Compound & Space group & System & Functional & Remark & Result \\
\hline
amorphous In-Ga-Zn oxide (In:Ga:Zn = 1:1:4) & - & Zn atom (bonded to 4 O; 3.98 Å from the defect) at an O vacancy (charge 0; the missing O was bonded to 2 Ga and 1 Zn; nearest metals Ga at 1.4 Å, Ga at 1.6 Å, Zn at 1.7 Å, Ga at 3.1 Å and Ga at 3.5 Å) & HSE06 on r2SCAN geometries & such values missed their lab check; a learned potential made the glass & ⁶⁷Zn quadrupolar coupling constant C_Q 15.2 MHz \\
MeSH adsorbed on Mo(110), with half a layer of O in threefold hollows (2×1) & - & adsorbed without dissociation, 0.89/nm² & r2SCAN+rVV10 & at best metastable, as a reacted form is lower in r2SCAN+rVV10 & shortest interfacial S-Mo bond, adsorbate S to substrate Mo 2.58 angstrom; shortest H···O hydrogen-bond distance (adsorbate S-H donor) 2.21 angstrom; largest adsorption-induced change in S-H bond length 0.009 angstrom; largest adsorption-induced change in C-H bond length 0.003 angstrom; largest adsorption-induced change in S-C bond length 0.001 angstrom \\
ZnO (P63mc) with Ge on 6.25% of the Zn sites (2.6×10²¹ cm⁻³) & - & periodic array of neutral dopants, at the undoped r2SCAN lattice, no spin-orbit coupling & r2SCAN & not checked against measurements & zone-folding-corrected conduction-band group velocity relative to the undoped band's, at the Fermi level that one electron per dopant would give 0.87; unfolded CB spectral weight at E_F assuming 1 e⁻ per dopant 62 %; Ge-projected weight of the conduction band at the E_F expected for one electron per dopant 8.7 %; host CB weight on the substitution site before doping (at E_F for one electron per dopant) 2.6 % \\
reaction NH₃* + O* → NH₂* + OH* on Ru(0001) precovered with 5.9 O per nm² & - & lateral cell area: 1.02 nm² & optB88-vdW//rev-vdW-DF2 & the same calculation in rev-vdW-DF2 missed its lab check on clean surfaces' barriers & activation barrier with respect to the separately adsorbed reactants 1.27 eV; reverse barrier height, E_b,rev, from products at infinite separation on the surface 0.37 eV; transition-state destabilization relative to the clean surface, both energies referenced to the gas (positive = less stable) 0.44 eV \\
monoclinic InGaZnO₄ (IGZO) & No. 10 & Nb_Ga, Ga and Zn ordered in rows, charge +2, atom: O with 1 Nb at 1.84 Å and 2 Zn at 2.04 Å, 1.8 Å from the defect & r2SCAN & - & ground-state partial charge on oxygen from Bader analysis -1.18 e; defect-induced change in the Bader charge on oxygen 0.12 e \\
adsorbate-free Si(001)-(2x1) & - & band of the umbrella of SiH3 bonded to Ge (one mode per cell) at the reacting site after the step SiH4(g) → SiH3* + H* (at neighbouring atoms of two dimers in one row (bare Ge and bare Ge)), A_cell = 2.4 nm² & PBEsol & the product may have lower forms & harmonic frequency 798 1/cm \\
cubic AuAl₂ (purple plague) & No. 225 & V_Au–F complex, vacancy creation plus F insertion beside 2 Al, HF dissociating to supply F and give off H₂, removed Au at the pure element's chemical potential & r2SCAN & not checked against measurements & E_sol (no ZPE) 2.02 eV; solution energy E_sol including zero-point energy 1.95 eV \\
Cu (110), bare & - & HfCl4 adsorbed, slab cell with a surface area of 1.08 nm² & r2SCAN+rVV10 & - & molecular E_ads, negative for exothermic adsorption -2.57 eV \\
a 3-layer stack of BN in Ab Bc Cb stacking & - & sites lettered from the bottom, anions in capitals & r2SCAN+rVV10 & not checked against measurements & vacuum-aligned VBM at K (upper-side vacuum) -5.973 eV; layer 1 contribution to the VBM (layers counted from the bottom) 100 %; layer 2 contribution to the VBM (layers counted from the bottom) 0.00 %; layer 3 contribution to the VBM (layers counted from the bottom) 0.00 %; E_C(M) − E_vac,top -1.127 eV; CBM weight on layer 1 from the bottom 16 % \\
dissociation of adsorbed OBO into adsorbed BO and O on Ir(111) & - & - & r2SCAN+rVV10//rev-vdW-DF2 & not checked against measurements & energy change of the surface reaction, each species adsorbed on its own 0.71 eV \\
monoclinic hafnium oxide & - & V_Hf, spin-polarized, total moment 1 μB at charge state -1 and 0 μB at charge state -2, not the lowest-energy structure but a metastable one at charge state -2 & HSE06 & one charge is never the lowest (negative U); one vibration describes it poorly; the host also self-traps holes; such barriers missed their lab check, and real ones can be far lower & Marcus barrier for hole capture in charge state -2 0.05 eV \\
polar orthorhombic (Pca21) Hf0.5Zr0.5O2 with Sb on 6.25% of the cation sites and compensating vacancies on 1.56% of the O sites & - & stress-free, one quasi-random Hf15Zr15Sb2O63 cell & HSE06 & not checked against measurements & unit-cell parameter a 5.285 angstrom; b 5.056 angstrom; c lattice parameter 5.091 angstrom \\
a-SiO₂ slab with 4.1 surface OH per nm² & - & MoOCl4 adsorbed on a full inhibitor layer of bis(dimethylamino)dimethylsilane (bound by SiMe2(NMe2)2 + H* → SiC4H12N* + C2H7N; 2.1 per nm²), less one molecule per cell,, slab cell with a surface area of 1.45 nm² & optB88-vdW//r2SCAN+rVV10 & not checked against measurements; one patch of a glass that a learned potential made; the adsorbed precursor is ionized, so this holds only at about one per cell; the reference layer relaxed to a lower form; the slab has a lower form & molecular E_ads, negative for exothermic adsorption -0.98 eV \\
W (110), bare & - & reaction Hf(NMe2)4 → Hf(NMe2)3* + NMe2* (Hf(NMe2)4 = tetrakis(dimethylamido)hafnium) at a full inhibitor layer of pyrrole (bound by pyrrole → C4H4N* + ½ H2; 4.7 per nm²), less one molecule per cell,, 1.48 nm² periodic slab, gas held at 10 Pa & transition-state theory on rev-vdW-DF2//r2SCAN+rVV10 & not checked against measurements; with estimated vibrations & log k (base 10, k in s⁻¹) for the surface reaction from the adsorbed state at 250 °C -8.6 \\
the aqueous cleavage of the Ti-O bond of Ti(OH)2F-OTi(OH)3 (a cluster model of TiO2) by HCl & - & 3 further explicit waters, etchant at 1 mol/L, its parts already together, a path on which the metal first binds the new group & r2SCAN-D4/SMD//B3LYP-D4 & this method missed its lab check; the metal has fewer neighbors than in many solids, so may react far more easily than its film; the metal may hold too few waters; ωB97M-V's barriers on metals are below measured ones; forms with a further bridge, which can be much lower, were left out & Gibbs energy of activation at 25 °C taken as the largest increase from the reactants or any preceding minimum 35.2 kJ/mol; log10 of the per-bond transition state theory rate in s⁻¹ at 25 °C with 1 M preformed etchant complex 6.6 \\
dissociation of adsorbed SiCl₃OH into adsorbed SiCl₃ and OH on the Si-terminated Mo₅Si₃(110) surface & - & - & optB88-vdW//rev-vdW-DF2 & not checked against measurements & energy change of the surface reaction, each species adsorbed on its own -0.73 eV \\